crystal, space group, system, method, remark, result
orthorhombic TlPS3, #71, "V_S^0 (2-fold site), 40 atoms/cell", GW (G₀W₀@r2SCAN), -, calculated widest band gap in the vicinity of the Fermi level 3.346 eV; calculated energy gap between occupied and unoccupied states 3.346 eV
Hf3Ge2, P4/mbm, "In substituting for Hf (4-fold site), 1 in 18", DFT-r2SCAN, -, DOS near E_F (about ±0.4 eV) 0.477 states/eV per atom
orthorhombic Ti6CrMn5, #65, -, DFT-r2SCAN, doubtful, DOS near E_F (about ±0.4 eV) 0.925 states/eV per atom; spin polarization ratio near the Fermi energy -66.80 %; maximum local spin moment 2.731 Bohr magnetons
rhombohedral KLaS2 (11-20), #166, 8.5 Å thick film, HSE12s, -, ionisation energy 5.10 eV